Simulation summary

ωB97M(2)//PBE0-D3(BJ) gives the gas-phase reaction HfCl3(NEt2) → HfHCl3 + EtN=CHMe (remark: not checked against measurements; the saddle lies below the separated products) a one-step enthalpic barrier at 298 K of 172.2 kJ/mol. LAK on r2SCAN geometries predicts that an In atom (bonded to 5 O; 3.99 Å from the defect) at an O vacancy (charge +2; the missing O was bonded to 2 In and 2 Zn; nearest metals Zn at 2.3 Å, In at 2.5 Å, Zn at 3.1 Å, Ga at 3.3 Å and In at 3.3 Å) in low-density a-InGaZnO4 (ρ = 5.24 g/cm³) (remark: such values missed their lab check, which had only other elements; a learned potential made the glass) has a ¹¹⁵In quadrupolar coupling constant C_Q of 196 MHz. PBEsol ΔSCF on r2SCAN+rVV10 geometries gives a Hf atom (in H2HfO2; bonded to 2 O, and to 2 O of the surface) of the adsorbed product of the step O-H* + O-Hf(OH)3* → (O)2Hf(OH)2* + H2O (earlier: HfCl4 binds at O-H and loses Cl as HCl, then H2O replaces the grafted group's Cl with OH, releasing HCl (three times)) on hydroxylated monoclinic HfO2(-111), with 2.3 terminal OH and 2.3 bridging OH per nm² (coverage 0.76 per nm²) (remark: not checked against measurements; the product may have lower forms; less sure for a transition metal in a compound) a Hf 4f7/2 chemical shift referenced to the hafnium atom bonded to 4 Cl in the free HfCl4 molecule of -2.60 eV. transition-state theory on r2SCAN+rVV10 predicts that the reaction [C4H9S]* + Hf(NMe2)4 → NMe2* + [C4H9S]Hf(NMe2)3 (Hf(NMe2)4 = tetrakis(dimethylamido)hafnium) at a full inhibitor layer of butanethiol (bound by BuSH + OH* → C4H9S* + H2O; 2.7 per nm²) on amorphous TiO2 surface with an OH density of 4.1 nm⁻² (1.46 nm² supercell, gas pressure 10 Pa) (remark: not checked against measurements; no saddle was found; one patch of a glass that a learned potential made; the products lie above the transition state; with estimated vibrations) has a log10 of the reactive sticking coefficient at 250 °C of -1.8. r2SCAN + Boltzmann transport with a constant relaxation time predicts that CaBe2Ge2 (space group P4/nmm, #129) (crystal structure from r2SCAN) (remark: this method missed its lab check on Hall coefficients for a constant mean free path; so anisotropic that a polycrystal's value can lie far from the mean) has an ordinary R_H at 295 K (H ∥ a, low-field limit, negative if electron-like) of 4.39 ×10⁻¹⁰ m³/C, a low-field ordinary Hall coefficient R_H at 295 K for B ∥ c of 1.13 ×10⁻¹⁰ m³/C and an ordinary Hall effect (OHE) coefficient averaged over orientations at 295 K (weak field, negative for electrons) of 3.30 ×10⁻¹⁰ m³/C. PBEsol ΔSCF on r2SCAN+rVV10 geometries gives a surface Al atom (bonded to 8 Al, and to F of the adsorbate; 0.2 Å above the adsorbate-free surface's top heavy atom; one of 2 alike) beside the adsorbed product of the step MoF6 → MoF5* + F* on pristine aluminum (111) substrate (coverage = 0.91/nm2) (remark: its lab check passed, but had no case like this; the product may have lower forms) an Al 2p3/2 binding energy (referenced to the Fermi level, calibrated to one measured line) of 73.16 eV and a XPS chemical shift of Al 2p3/2 from the substrate component of 0.52 eV. PBE0-D3(BJ)//ωB97X-D3(BJ) gives the HONO⁻ + O dissociation channel of electron attachment to an isolated HNO3 molecule (parent molecule: nitric acid) (remark: not checked against measurements) a 0 K thermochemical limit for the reaction of 2.96 eV. HISS predicts that H_i in a-Ga-Zn-O (Ga:Zn = 2:1) (168-atom cell, configuration 6) (remark: a learned potential made the glass; not checked against measurements) has a (+1/-1) transition level below the conduction band minimum (most stable site for each charge state, hydride only for charge -1) of 0.05 eV and a (+1/-1) charge transition level below the conduction band minimum, between the most stable site of each charge state of 0.13 eV. CCSD(T)//ωB97X-D3(BJ) predicts that electron-impact cracking of RuI3 gas to RuI2⁺ + I + 2e⁻ (remark: not checked against measurements; includes a large, rough spin-orbit shift; a ground state's spin is unsure) has a 0 K thermochemical limit for the reaction of 10.37 eV. transition-state theory with Eckart tunneling on ωB97M-V//ωB97X-D3(BJ) (ωB97X-V for some structures) predicts that the gas-phase reaction WCl5 + Si(NH2)4 → W(NHSi(NH2)3)Cl4 + HCl (second reactant: a molecular model of an amino group; surface modeled: silicon nitride) (remark: not checked against measurements; another of the model's groups binds in the highest saddle, which may lie too low; a far lower saddle may exist; overstated, as the saddle lies below the reactants; strong spin-orbit coupling is left out) has a log10 of the per-collision reaction probability at 100 °C in the high-pressure limit of -3.6, a log10 of the per-collision reaction probability at 200 °C in the high-pressure limit of -4.2, a log10 of the per-collision reaction probability at 300 °C in the high-pressure limit of -4.6 and a log10 of the per-collision reaction probability at 400 °C in the high-pressure limit of -4.9. harmonic transition-state theory on r2SCAN+rVV10//rev-vdW-DF2 predicts that CH3CHCH2* → CH3CHCH* + H* on the Si-terminated NiSi2(111) surface (remark: the same calculation in rev-vdW-DF2 missed its lab check on barriers) has a 200 °C forward rate constant, log10(k/s⁻¹) of 0.1, a 300 °C forward rate constant, log10(k/s⁻¹) of 2.4, a 400 °C forward rate constant, log10(k/s⁻¹) of 4.0, a log10(k_rev/s⁻¹) at 300 °C, per site at unit coverages of 1.9 and a common logarithm of the reaction probability per molecule striking the surface from the gas at 300 °C of -5.2. DFT-HSE06 predicts that Ni_Al in wurtzite AlN (remark: this method missed its lab check on levels) has a ZPL energy for electron capture by the 0 charge state of 3.39 eV, a lattice relaxation energy for electron capture by the 0 charge state of 0.70 eV, a mean energy of the phonons coupled to electron capture by a center of charge 0 of 91 meV, a Huang–Rhys factor S (lower bound, electron capture, q = 0) of 7.8, a classical barrier for electron capture by multiphonon emission at a center of charge 0 of 2.55 eV and an emission peak energy for radiative electron capture in charge state 0 of 2.68 eV. DD-r2SCAN predicts that N_Si in β-Si3N4 (total spin moment of 1 μB in the +2 charge state and 0 μB in the +1 charge state) (remark: a lower electronic state was found; other motions may carry the capture; one vibration describes it poorly; from an extrapolated curve; such barriers missed their lab check, and real ones can be far lower) has an electron capture barrier from Marcus theory (initial charge state +2) of 2.18 eV. r2SCAN-D4/SMD//B3LYP-D4 predicts that the aqueous reaction Si(CH3)(OSiH3)3 + HF → CH4 + SiF(OSiH3)3 (undissociated molecules at 1 mol/L in pure water, no explicit solvent) (remark: checked against only a few measurements; the continuum hydrates HF too weakly) has a Δ_rG(25 °C) of -133.6 kJ/mol. RPBE at r2SCAN's lattice gives the H_i–Vac_O pair in α-Al2O3 (charge -1, C1 symmetry, local vibrational mode: the 2nd highest of 3, a bend or wag of H across its bonds to Al and Al) a ν_harm of 1264 cm^-1. PBEsol with a finer k-mesh on r2SCAN+rVV10 geometries predicts that a short-circuited V(001)/PbTiO3(001)/V(001) capacitor with a tetragonal P4mm film (TiO2-terminated film of 17 cation planes, bcc V electrodes coherently strained to the film, sharp interfaces, monodomain) (remark: the same calculation in HSE06 missed its lab check; the electrode is strained by up to 7.9%; sensitive to the k-mesh; carriers spilled into the film in r2SCAN+rVV10, so barriers and fields reflect a pinned band edge, not the interface) has an electron barrier Φ_e at the interface with negative bound polarization charge of 0.09 eV, an electron Schottky barrier height with polarization pointing toward the interface of -0.37 eV, a hole SBH at the interface on the tail side of the polarization vector of 1.55 eV and a hole barrier Φ_h at the interface with positive bound polarization charge of 2.01 eV.